Simulation summary

[r2SCAN+rVV10] C12H16BrFN2Pd (P-1): first-neighbor distance r(N–H) = 1.02 Å, first-neighbor distance r(H–C) = 1.08 Å, first-neighbor distance r(N–C) = 1.16 Å, first-neighbor distance r(C–F) = 1.36 Å, nearest-neighbour C–C distance = 1.38 Å, first-neighbor distance r(Pd–C) = 1.90 Å
[r2SCAN+rVV10] Ba3AuBi3 (Imm2): first-neighbor distance r(Au–Bi) = 2.77 Å, nearest-neighbour Bi–Bi distance = 3.23 Å, first-neighbor distance r(Ba–Au) = 3.40 Å, first-neighbor distance r(Ba–Bi) = 3.52 Å
[DFT-r2SCAN] La6Ru2Pd (C2/m): first-neighbor distance r(La–Ru) = 2.61 Å, first-neighbor distance r(La–Pd) = 2.94 Å
[DFT-r2SCAN] SrY2In3 (P4/mmm): first-neighbor distance r(Y–In) = 3.24 Å, first-neighbor distance r(Sr–In) = 3.50 Å
[DFT-r2SCAN] SrNiRuP2 (I-4m2): first-neighbor distance r(Ni–P) = 2.29 Å, first-neighbor distance r(Ru–P) = 2.29 Å, first-neighbor distance r(Sr–P) = 3.24 Å
[DFT-r2SCAN] BaPaTaO6 (P-31c): first-neighbor distance r(Ta–O) = 2.00 Å, first-neighbor distance r(Pa–O) = 2.18 Å, first-neighbor distance r(Ba–O) = 2.74 Å
[r2SCAN+rVV10] Hf4Co2Bi5 (P2/m): first-neighbor distance r(Hf–Co) = 2.53 Å, first-neighbor distance r(Co–Bi) = 2.84 Å, first-neighbor distance r(Hf–Bi) = 3.03 Å
[DFT-r2SCAN] CsCu2Sc3Se6 (C2/m): first-neighbor distance r(Cu–Se) = 2.40 Å, first-neighbor distance r(Sc–Se) = 2.70 Å, first-neighbor distance r(Cs–Se) = 3.72 Å
[r2SCAN+rVV10] C16H16BClFeO3 (P-1): first-neighbor distance r(H–C) = 1.08 Å, first-neighbor distance r(C–O) = 1.15 Å, first-neighbor distance r(B–O) = 1.36 Å, nearest-neighbour C–C distance = 1.39 Å, first-neighbor distance r(Fe–C) = 1.73 Å, first-neighbor distance r(B–Cl) = 1.82 Å
[r2SCAN+rVV10] Cs2Na2PuS4 (C2/m): first-neighbor distance r(Na–S) = 2.63 Å, first-neighbor distance r(Pu–S) = 2.72 Å, first-neighbor distance r(Cs–S) = 3.46 Å
[DFT-r2SCAN] V2MoFe (P4/mmm): first-neighbor distance r(V–Fe) = 2.60 Å, first-neighbor distance r(V–Mo) = 2.60 Å
[DFT-r2SCAN] AuInS2 (P63/mmc): first-neighbor distance r(Au–S) = 2.28 Å, first-neighbor distance r(In–S) = 2.63 Å
[DFT-r2SCAN] Sr2Pd5Sb3 (Ibam): first-neighbor distance r(Pd–Sb) = 2.60 Å, first-neighbor distance r(Sr–Pd) = 3.22 Å
[r2SCAN+rVV10] SbF3 (Ama2): first-neighbor distance r(Sb–F) = 1.97 Å
[r2SCAN+U] LiMnP3O9 (P212121): first-neighbor distance r(P–O) = 1.48 Å, first-neighbor distance r(Li–O) = 2.04 Å, first-neighbor distance r(Mn–O) = 2.15 Å
[r2SCAN+rVV10] Ba2RhCu2 (R-3m): first-neighbor distance r(Rh–Cu) = 2.52 Å, first-neighbor distance r(Ba–Cu) = 2.91 Å
[r2SCAN+U] Mg2TiTa2O8 (C2/c): first-neighbor distance r(Ta–O) = 1.83 Å, first-neighbor distance r(Mg–O) = 1.98 Å, first-neighbor distance r(Ti–O) = 2.16 Å
[DFT-r2SCAN] NiInGa4 (P21/m): first-neighbor distance r(Ni–Ga) = 2.38 Å, first-neighbor distance r(Ni–In) = 2.64 Å, nearest-neighbour Ga–Ga distance = 2.68 Å
[DFT-r2SCAN] Ce2NiN2 (I4/mmm): first-neighbor distance r(Ni–N) = 1.88 Å, first-neighbor distance r(Ce–N) = 2.33 Å
[DFT-r2SCAN] Zr3Co8In (P3m1): nearest-neighbour Co–Co distance = 2.41 Å, first-neighbor distance r(Zr–Co) = 2.81 Å, first-neighbor distance r(Co–In) = 2.86 Å
[r2SCAN+U] Rh2O3(II)-type chromia: first-neighbor distance r(Cr–O) = 1.94 Å
[r2SCAN+rVV10] Tl2ZnSnSe4 (I-42m): first-neighbor distance r(Zn–Se) = 2.50 Å, first-neighbor distance r(Sn–Se) = 2.55 Å, nearest-neighbour Tl–Tl distance = 3.30 Å
[DFT-r2SCAN] Ca2Pt3AgZn4 (P-4m2): first-neighbor distance r(Pt–Zn) = 2.47 Å, first-neighbor distance r(Ag–Zn) = 2.57 Å, first-neighbor distance r(Ca–Pt) = 3.12 Å
[DFT-r2SCAN] Mg4HfIn5 (P4/mmm): first-neighbor distance r(Hf–In) = 3.13 Å, first-neighbor distance r(Mg–In) = 3.14 Å
[DFT-r2SCAN] Sc5PS5 (C2/m): first-neighbor distance r(Sc–S) = 2.53 Å, first-neighbor distance r(Sc–P) = 2.57 Å
[DFT-r2SCAN] La5RhIn2 (Pbam): first-neighbor distance r(La–Rh) = 2.73 Å, first-neighbor distance r(La–In) = 3.33 Å
[DFT-r2SCAN] VNi4Al (C2/m): first-neighbor distance r(Ni–Al) = 2.45 Å, nearest-neighbour Ni–Ni distance = 2.47 Å, first-neighbor distance r(V–Ni) = 2.47 Å
[r2SCAN+rVV10] NbOIBrCl (C2): first-neighbor distance r(Nb–O) = 1.80 Å, first-neighbor distance r(Nb–Br) = 2.44 Å, first-neighbor distance r(Nb–Cl) = 2.55 Å, first-neighbor distance r(Nb–I) = 2.65 Å
[DFT-r2SCAN] Hf3Ni2PtZn3 (P-62m): first-neighbor distance r(Ni–Zn) = 2.53 Å, first-neighbor distance r(Pt–Zn) = 2.56 Å, first-neighbor distance r(Hf–Ni) = 2.71 Å
[DFT-r2SCAN] Sr2PdRhN2 (Pmmm): first-neighbor distance r(Rh–N) = 1.88 Å, first-neighbor distance r(Pd–N) = 1.94 Å, first-neighbor distance r(Sr–N) = 2.68 Å
[DFT-r2SCAN] YAgZn2 (Cmcm): nearest-neighbour Zn–Zn distance = 2.51 Å, first-neighbor distance r(Ag–Zn) = 2.73 Å, first-neighbor distance r(Y–Ag) = 2.99 Å
[DFT-r2SCAN] CaSc2Ni9 (R-3m): nearest-neighbour Ni–Ni distance = 2.40 Å, first-neighbor distance r(Sc–Ni) = 2.76 Å, first-neighbor distance r(Ca–Ni) = 2.80 Å